Simulation summary

Ag1 Bi2 K1 O4 [P1̄, No. 2]
functional: DFT-HSE06
computed minimum direct energy gap: 3.19 eV

Co2 O6 Pt1 Sr1 [P3̄1c, No. 163]
functional: the learned potential PET-OMATPES, at its own relaxed structure and not DFT's
V0 (MLIP-relaxed structure): 12.91 Å^3/atom
E_f (MLIP energies, MLIP-relaxed geometries): -1.526 eV atom⁻¹
formation energy with respect to competing phases, with relaxations and energies from the same ML interatomic potential: -34 meV per atom

As2 Be1 K1 Ni5 [P4/mmm, No. 123]
functional: DFT-r2SCAN
bulk modulus K: 70 GPa

Bi1 Br1 O1 [Pnma, No. 62]
functional: DFT-HSE06
computed minimum direct energy gap: 3.82 eV
observed: Bi1 Br1 O1 (P4/nmm): smallest direct gap 3.0 eV (293 K, optical absorption)

Rb3Mo2Br9 [P63/mmc]
functional: r²SCAN+rVV10
computed minimum direct energy gap: 2.19 eV

pyrochlore Y₂Ti₂O₇
functional: DFT-r2SCAN
remark: the crystal is unstable
negative of the energy of reaction with solid silicon: 0.68 eV per Si atom

F2 Li1 Na1 [Fd3̄m, No. 227]
functional: DFT-HSE06
computed band gap: 9.6 eV

RbPdH [Cmcm]
functional: DFT-r2SCAN
net magnetization: 0.0 Bohr magnetons per atom